- SiC (silicon carbide) [R-3m, #166], (11-20) surface plane, thickness t = 6.1 Å: MEAM (force field) γ_surf 3.39 J/m2 [measured: SiC (hexagonal, P63mc): mean surface energy 3 J/m²]
- TaW2Mo2 [Fmm2], (010) surface, 6.8 Å film: DFT-PBE γ_surf 3.00 J/m2
- Ge5C (11-20) surface [P3m1, #156], thickness t = 3.8 Å: DFT (r2SCAN) γ_surf 0.58 J/m2
- B2 MgAg (110) surface, thickness t = 7.0 Å: EAM (force field) γ_surf 0.66 J/m2